We ran BSE on r²SCAN on Ba3PbCl4F4 [P4mm] and found that its Cl K-edge linear dichroism is 0.30 Mb and its redshift of the first chlorine K-edge peak from the conduction band onset by the Bethe-Salpeter equation is 0.8 eV.
When elpasolite cesium silver antimony chloride is calculated with BSE on r²SCAN, the Cl K-edge linear dichroism is 0.00 Mb and the redshift of the first chlorine K-edge peak from the conduction band onset by the Bethe-Salpeter equation is 0.8 eV.
When double perovskite Cs₂NaTbCl₆ is calculated with BSE on r²SCAN, the Cl K-edge linear dichroism is 0.00 Mb and the redshift of the first chlorine K-edge peak from the conduction band onset by the Bethe-Salpeter equation is 2.3 eV.